Compound; Symmetry; experiment; Functional; Formation energy from the elements [eV/atom]
MnCrTe₂; P3̄m1, no. 164; -; r2SCAN+rVV10; -0.4
TiAl₂; P4/nmm, no. 129; -; r2SCAN meta-GGA; -0.5
UTcC₂; Pnma, no. 62; -; r2SCAN meta-GGA; -0.3
NaAlH₄; Cmcm, no. 63; NaAlH4 (I41/a): formation enthalpy -27 kcal/mol (298 K, crystalline); GGA-PBE; -0.1